Computed values

Task: estimate the ωB97X-D3(BJ) result for gaseous ZrCpF3⁻ (doublet, anion of: (cyclopentadienyl)trifluorozirconium).
Answer: shortest centre–ligand Zr–C bond distance 2.476 Å, maximum centre-to-ligand Zr–C distance 2.622 Å, central atom–ligand distance d(Zr–F) 2.009 Å, ∠(Cp–Zr–F)_min 104 deg, max ∠(Cp–Zr–F) 147 deg and smallest ∠(F–Zr–F) 89 deg

Q: What does PBE0-D3(BJ) give for gaseous Zr(MeCp)I3?
A: The r_min(Zr–C), centre to ligand is 2.468 Å, the longest Zr-C bond length, centre to ligand is 2.492 Å, the central-atom-to-ligand Zr-I distance is 2.724 Å, the intrinsic atomic orbital charge on the central Zr is 0.97 e and the q(Zr) of the central atom from Bader analysis is 2.01 e.

Q: What does ωB97X-D3(BJ) give for gaseous ZrCp(OH)⁻ (quartet, anion of: (cyclopentadienyl)(hydroxo)zirconium) (remark: a ground state's spin is unsure)?
A: The shortest centre–ligand Zr–C bond distance is 2.425 Å, the maximum centre-to-ligand Zr–C distance is 2.513 Å, the d(Zr–O) is 2.013 Å and the angle at Zr between the Cp ring center and O is 157 deg.

Q: What does ωB97X-D3(BJ) give for gaseous ZrCpF⁻ (quartet, anion of: (cyclopentadienyl)fluorozirconium) (remark: a ground state's spin is unsure)?
A: The shortest centre–ligand Zr–C bond distance is 2.433 Å, the maximum centre-to-ligand Zr–C distance is 2.514 Å, the d(Zr–F) is 2.006 Å and the angle at Zr between the Cp ring center and F is 161 deg.